| Crystal | Symmetry | Case | Functional | Remark | Theoretical Kane energy of the transition across the least direct gap [eV] |
|---|---|---|---|---|---|
| TiSc2O5 | Cmc21 | gap: HSE06, wavelength: 589, thickness: 500 | DFT-r2SCAN | - | 0.34 |
| TiGe16Si15S48 | P1 | gap: HSE06, wavelength: 589, thickness: 500 | r2SCAN+D4 | - | 0.04 |
| wurtz-stannite CdCu2SiSe4 | - | gap: HSE06, wavelength: 589, thickness: 500 | DFT-r2SCAN | - | 1.25 |
| Ca2SiSe4 | Pnma | gap: HSE06, wavelength: 589, thickness: 500 | DFT-r2SCAN | - | 0.06 |
| PrOS | Cmce | gap: HSE06, wavelength: 589, thickness: 500 | DFT-r2SCAN | 4f levels left out | 0.12 |
| MgFe2Ti2SnP6O24 | R3 | gap: HSE06, wavelength: 589, thickness: 500 | r2SCAN+U | - | 0.06 |
| Al2Sr3P4 | C2/c | gap: HSE06, wavelength: 589, thickness: 500 | DFT-r2SCAN | - | 0.00 |
| Sr6N3Cl2F | P-3m1 | gap: HSE06, wavelength: 589, thickness: 500 | DFT-r2SCAN | - | 0.54 |